Task: estimate the DFT-LDA result for cation-anion co-doped bulk AlN in the graphite-like hexagonal phase (sheets held planar, Ca replacing 4.17% of cations and O replacing 4.17% of anions) (no applied stress, one SQS realization with cell contents Al46Ca2N46O2) (remark: the same calculation in HSE06 missed its lab check).
Answer: calculated bandgap (counting any defect levels) 3.3 eV

Task: estimate the r2SCAN+rVV10 result for P42/nmc-phase Hf0.5Zr0.5O2 whose cation sites are 6.25% Y and whose O sites are 1.56% vacant, the vacancies compensating the dopant (in-plane lattice fixed to the polar phase's (111) plane at -3% biaxial strain, most stable orientation of this phase, one Hf15Zr15Y2O63 special quasirandom structure) (remark: not checked against measurements; the tetragonal cell is distorted, and is tetragonal only on average).
Answer: calculated bandgap (counting any defect levels) 4.3 eV